Simulation summary

Formula, Symmetry, System, Method, Remark, Energy of defect formation with the Fermi level at the gap centre [eV]
ZrO2, P42/nmc, "Be on Zr's site, in the growth that favours it most", r2SCAN with HSE06 band edges, further charges may be stable, 1.83